interstitial F at the (110) twin boundary in MnP-type NiSi, one solute atom per 0.68 nm²; DFT (PBEsol) (remark: not checked against measurements); interstitial segregation energy from bulk NiSi at the lowest-energy segregation site (negative if exothermic): -0.92 eV